crystal	space group	theory	mean atomic volume [Å3/atom]
KZn4Bi3	P4/mmm, no. 123	WC	26.5